Computed values

According to DFT-PBE, Y2LuScO6 (R3) (ordered R3 structure with 23% unlike-atom pairs) has a relative energy vs. the R3 ordering with 100% heteroatomic pairs of 13.46 meV/atom.